DFT results

Crystal & Space group & System & Functional & Result \\
\hline
ordered Sc0.5Al0.25Ga0.25N & Pm, no. 6 & 2/2 SL & GGA-PBEsol & average bond length from Al to its 4 closest atoms 1.921 Å; average bond length from Ga to its 4 closest atoms 1.960 Å \\
GaAlSe3 & Pmm2, no. 25 & 1/1 SL & HSE & average bond length from Al to its 4 closest atoms 2.408 Å \\
ordered Al2Se1.5S0.5Te & Cm, no. 8 & - & HSE & average bond length from Al to its 4 closest atoms 2.442 Å \\
ordered AlGaSe1.5S0.5Te & Pm, no. 6 & 2/2 SL & HSE & average bond length from Al to its 4 closest atoms 2.442 Å; average bond length from Ga to its 4 closest atoms 2.462 Å \\